Simulation summary

With MS2, we obtain for CoPtSi2 [P2_1] a density of states within about 0.2 eV of the Fermi energy of 0.385 states/eV per atom.

Calculations on HfSe2 [P6_3/mmc] with DFT-LDA (remark: doubtful) yield a density of states within about 0.2 eV of the Fermi energy of 0.185 states/eV per atom.

Calculations on Pt2Pd2GeSi3 [Pm] with DFT-LDA yield a density of states within about 0.2 eV of the Fermi energy of 0.269 states/eV per atom.

With MS2, we obtain for LiRuGa2 [Fm-3m] a density of states within about 0.2 eV of the Fermi energy of 0.406 states/eV per atom and an average electron speed at the Fermi level of 7.160 10⁵ m/s.

Calculations on TiNbGe2Si2 [C2] with DFT (PBEsol) yield a density of states within about 0.2 eV of the Fermi energy of 0.285 states/eV per atom.

Calculations on Co2CS [Pmn2_1] with DFT (PBE) yield a density of states within about 0.2 eV of the Fermi energy of 0.772 states/eV per atom.

With DFT (PBEsol), we obtain for rocksalt TmAs [Fm-3m] a density of states within about 0.2 eV of the Fermi energy of 4.553 states/eV per atom, an average electron speed at the Fermi level of 0.834 10⁵ m/s, a spin polarization near the Fermi level of -88.93 % and a maximum local spin moment of 1.511 μB.

With DFT (PBEsol), we obtain for SnCdS2 [P4/mmm] a density of states within about 0.2 eV of the Fermi energy of 0.178 states/eV per atom, an average electron speed at the Fermi level of 7.411 10⁵ m/s, a modulus of rigidity (Hill average) of 30.90 GPa, an isotropic Young's modulus in the Voigt–Reuss–Hill (VRH) scheme of 80.85 GPa, an elastic stiffness coefficient c11 of 108.4 GPa and an elastic stiffness coefficient c12 of 69.99 GPa.

Calculations on ZrNbCl6 [Fm-3m] with RPBE yield a density of states within about 0.2 eV of the Fermi energy of 0.714 states/eV per atom.

Calculations on Nb2CN [P4/mmm] (+4.5% shear strain between [001] and [110]) with DFT (PBE) (remark: doubtful: the differences between the cells may be largely numerical noise or rounding) yield a density of states within about 0.2 eV of the Fermi energy of 0.455 states/eV per atom.

With DFT-LDA, we obtain for ZrMoSiGe [Pmmm] a density of states within about 0.2 eV of the Fermi energy of 0.577 states/eV per atom and an average electron speed at the Fermi level of 5.307 10⁵ m/s.

With revPBE, we obtain for RuCo3Si4 [R3] a density of states within about 0.2 eV of the Fermi energy of 0.566 states/eV per atom, a spin polarization near the Fermi level of -46.72 % and a maximum local spin moment of 0.277 μB.